Computed values

(CO2)(TeF6) (P2/m) / r2SCAN+rVV10 / formation energy: -1.99 eV atom⁻¹
KPt2Zn4 (No. 123) / r²SCAN / formation energy: -0.23 eV atom⁻¹
Fe4CoSb4 (I4/m) / r²SCAN / formation energy: 0.08 eV atom⁻¹
O5Si2Sn (No. 14) / r²SCAN / formation energy: -2.58 eV atom⁻¹
NiVO4 (P-1) / r2SCAN+U / formation energy: -1.68 eV atom⁻¹
C3Hf (No. 147) / r²SCAN / formation energy: -0.34 eV atom⁻¹
CaCo2O4 (No. 88) / r2SCAN+U / formation energy: -1.78 eV atom⁻¹
LaMg2Pt3 (No. 191) / r²SCAN / formation energy: -0.91 eV atom⁻¹
CeLa2O10Ti2Y (No. 6) / r²SCAN / formation energy: -3.67 eV atom⁻¹
LiNbMoO6 (P-421m) / r2SCAN+rVV10 / formation energy: -2.52 eV atom⁻¹
N2PoZr2 (No. 11) / r²SCAN / formation energy: -1.55 eV atom⁻¹
CdInLiS4Zn (No. 10) / HSE06+D3 / formation energy: -0.89 eV atom⁻¹
Ba2LaO6Sc2 (No. 139) / r²SCAN / formation energy: -3.40 eV atom⁻¹
AcP3Th2 (No. 71) / r²SCAN / formation energy: -1.72 eV atom⁻¹
GeMoO5 (No. 85) / r2SCAN+U+rVV10 / formation energy: -1.84 eV atom⁻¹
NiPr2Sb2 (No. 122) / r2SCAN+rVV10 / formation energy: -1.14 eV atom⁻¹
AsBe2InTe2 (No. 9) / r2SCAN+rVV10 / formation energy: -0.41 eV atom⁻¹
InO10Tl3Zr2 (No. 26) / r²SCAN / formation energy: -1.98 eV atom⁻¹
AlKSi (No. 194) / r²SCAN / formation energy: -0.11 eV atom⁻¹
Ga6GdO36Y17 (No. 8) / PBE0 / formation energy: -3.31 eV atom⁻¹
As2SiSr (No. 122) / r²SCAN / formation energy: -0.75 eV atom⁻¹
Ni4ZnGa3Pb (P4/nmm) / GGA-PBEsol / formation energy: -0.29 eV atom⁻¹
BaHfN4Ti2 (No. 129) / GGA-PBEsol / formation energy: -1.56 eV atom⁻¹
Ti3Pt2C2 (P-3m1) / r²SCAN / formation energy: -0.83 eV atom⁻¹